DFT results

| crystal | symmetry | system | theory | remark | emission width at 0 K (electron capture at charge +3) [eV] |
|---|---|---|---|---|---|
| monoclinic HfO2 | P21/c | interstitial Co, net spin 2 μB at charge +3 and 1 μB at charge +2 | HISS | such values missed their lab check | 0.53 |